Computed values

hydroxylated α-cristobalite SiO$_2$(101) (single silanols, 4.9 OH/nm²), band of the bend of OH bonded to Si (one mode per cell) at the reacting site after the step O-SiMe3* + InMe3 → O-InMe2* + SiMe4 (earlier: SiMe3(NMe2) binds at O-H and loses NMe2 as HNMe2), cell area 1.6 nm²
functional: DFT (PBEsol)
remark: not checked against measurements; another conformer than in r2SCAN+rVV10; the product may have lower forms; rough, from few k-points
sum of the two in-plane components of the infrared intensity per cell: 17 km/mol

H-passivated Si(100)-2×1 surface made up of H–Si–Si–H dimers, band of the bend of SiH bonded to three Si (2 modes per cell) at the reacting site before the step Si-H* + Hf(NEtMe)4 → Si-NEtMe* + HfH(NEtMe)3, cell area 1.2 nm²
functional: r²SCAN+rVV10
remark: not checked against measurements
per-cell infrared absorption intensity for light polarized normal to the surface: 0.2 km/mol

hydroxylated monoclinic HfO2(-111), with 2.3 terminal OH and 2.3 bridging OH per nm², band of the symmetric Hf-O stretch of OH bonded to two Hf (mixed with the antisymmetric Hf-O stretch of O bonded to four Hf; one mode per cell) at the reacting site after the step O-HfCl3* + H2O → O-HfCl2(OH)* + HCl (earlier: HfCl4 binds at O-H and loses Cl as HCl), 1.3 nm² cell
functional: DFT (PBEsol)
remark: not checked against measurements; the product may have lower forms; less sure, as it couples to atoms that were held
per-cell infrared absorption intensity for light polarized normal to the surface: 6.0 km/mol

a-InGaZnO$_4$ with 6.9 surface OH sites per nm², band of the antisymmetric deformation of SiH3 bonded to O (mixed with the umbrella of SiH3 bonded to O; Si-O stretch of O bonded to Ga and Si; the higher in wavenumber of 2 such; one mode per cell) at the reacting site before the step O-SiH3* + H2O → O-SiH2(OH)* + H2 (earlier: SiH3(NiPr2) binds at O-H and loses NiPr2 as HNiPr2), cell area 1.2 nm²
functional: DFT (PBEsol)
remark: not checked against measurements; one small patch, and a learned potential made the glass; rough, from few k-points
sum of the two in-plane components of the infrared intensity per cell: 190 km/mol